First-principles data

According to PET-OMat-S (machine-learned potential), SrKP (F4̄3m) has a bulk modulus of 29 GPa.
At the LDA level, LaFBrI (R3m) (remark: doubtful) shows an electron effective mass of 1.08 electron masses.